First-principles data

glassy SiO2 of low density, one HCl molecule, bottleneck of one cell, ring = 9 Si + 9 O, d(bottleneck center–nearest atom) = 2.72 Å in the unperturbed host, guest–host d_min = 2.71 Å for H···O; r2SCAN on r2SCAN+rVV10 geometries (remark: not checked against measurements; the glass is a bond-switching model; the top is approximate, as no saddle converged); overall permeation barrier along the optimal minimum-energy path (MEP) through the glass, referenced to the isolated gas species: 0.09 eV; energy barrier for diffusion along the easiest path through the glass (highest point minus lowest-energy site): 0.27 eV